We ran HISS on a regular C-O bond near the interface of SiO2 on 4H-SiC(1-100) (0.4 Å into the amorphous SiO2 from interface 1, total charge 0, reaction: C-O + H2O → C-OH + H-O) (remark: one path at one site in one model; may include a change elsewhere in the stack; more than one step, with one saddle converged; the reactants have a lower arrangement; not checked against measurements) and found that its forward activation energy is 2.26 eV. We ran HISS on a near-interface Ga dangling bond backed by three As, Al₂O₃ on In₀.₅Ga₀.₅As(110) (1.2 Å into the In0.5Ga0.5As from interface 1, the upper (110) face of In0.5Ga0.5As against Al2O3, total charge 0, reaction: Ga• + H2O → Ga-OH + H) (remark: one path at one site in one model; the released atom ends up bonded, not free; a carrier stays in the bands, so the reacting atoms have another charge; not checked against measurements) and found that its forward activation energy is 0.34 eV, its reverse reaction barrier is 1.27 eV and its reaction energy (negative = exothermic) is -0.93 eV. When near-interfacial V_O in model 2 of an amorphous HfO₂/SiO₂ bilayer, both layers amorphous (5.3 Å into the amorphous SiO2 from interface 1, total charge 0, reaction: Si-Si + H2 → Si-H + H-Si) is calculated with HISS (remark: one path at one site in one model; not checked against measurements), the forward activation energy is 1.98 eV, the reverse reaction barrier is 3.26 eV and the reaction energy (negative = exothermic) is -1.28 eV. When a Si dangling bond (backed by three Si) near the interface of HfSiO4 on Si(001) (0.5 Å into the Si from interface 2, the lower (001) face of Si against HfSiO4, total charge 0, reaction: Si• + H2O → Si-OH + H) is calculated with DFT-HSE06 (remark: one path at one site in one model; the released atom ends up bonded, not free; an end point may not be fully relaxed; more than one step, with one saddle converged; the path dips below its start; not checked against measurements), the forward activation energy is 0.93 eV. We ran DFT-HSE06 on an O_3≡Si• defect near the SiO₂/Si(001) interface (model 4) (3.3 Å into the amorphous SiO2 from interface 1, total charge 0, reaction: Si• + HF → Si-F + H) (remark: one path at one site in one model; the released atom ends up bonded, not free; the reactants have a lower arrangement; not checked against measurements) and found that its forward activation energy is 0.70 eV. We ran r2SCAN+rVV10 on a Si₂Ge≡Si• defect at the SiO₂/Si₀.₅Ge₀.₅(001) interface, Si₀.₅Ge₀.₅ pseudomorphic to Si (0.8 Å into the Si0.5Ge0.5 from interface 2, total charge 0, reaction: Si-H + H2O → Si-OH + H2) (remark: one path at one site in one model; not checked against measurements) and found that its forward activation energy is 1.20 eV, its reverse reaction barrier is 1.38 eV and its reaction energy (negative = exothermic) is -0.18 eV. We ran DFT-HSE06 on a Si dangling bond (backed by two Si and one O) near the interface of HfO2 on Si(001) (0.4 Å into the Si from interface 1, the upper (001) face of Si against HfO2, total charge 0, reaction: Si-H → bare Si + H in a nearby bond) (remark: one path at one site in one model; this method missed its lab check) and found that its forward activation energy is 2.81 eV. We ran r2SCAN+rVV10 on a Ge dangling bond (backed by three Ge) near the interface of Al2O3 on Ge(001) (0.6 Å into the Ge from interface 2, the lower (001) face of Ge against Al2O3, total charge 0, reaction: among the atoms of Ge• + HCl, a step that breaks O-Al, Al-Cl, O-H and Al-Cl and forms Ge-Cl, Ge-H and Al-O) (remark: one path at one site in one model; a more direct path may be much lower; more than one step, with one saddle converged; not checked against measurements) and found that its forward activation energy is 2.84 eV and its reverse reaction barrier is 0.80 eV.